DFT results

formula & space group & system & theory & result \\
\hline
Tl2HSBr & P21/m & -2% strain applied along the [100] axis & r2SCAN & longest distance from Tl to its first shell of neighbours 3.684 Å \\
Au2Tl2I3Br5 & P1 & -1.5% (001) biaxial strain & r2SCAN+rVV10 & longest distance from Tl to its first shell of neighbours 4.309 Å; strain normal to the (001) plane 1.049 % \\
WTlOBr4 & C2/m & +1.6% (100) biaxial strain & r2SCAN+rVV10 & longest distance from Tl to its first shell of neighbours 3.425 Å; strain normal to the (100) plane -1.263 % \\
HgTl2PbBr4 & C2/m & -2.25% biaxial strain in the (010) plane & r2SCAN & longest distance from Tl to its first shell of neighbours 3.488 Å; strain normal to the (010) plane 2.449 % \\
Tl3TeBr & C2/m & -3% (100) biaxial strain & HSE06 & longest distance from Tl to its first shell of neighbours 4.227 Å; strain normal to the (100) plane 3.948 % \\
Li2Tl2STe3 & C2 & +0.5% (001) biaxial strain & HSE06 & longest distance from Tl to its first shell of neighbours 2.854 Å; strain normal to the (001) plane -0.497 % \\
TlCl2Br & Cm & at 4.5 GPa & HSE06+D3 & longest distance from Tl to its first shell of neighbours 2.683 Å; change in volume -18.94 % \\
LiTlCl2 & Cmcm & -1.5% (010) biaxial strain & r2SCAN & longest distance from Tl to its first shell of neighbours 3.273 Å; strain normal to the (010) plane 1.588 % \\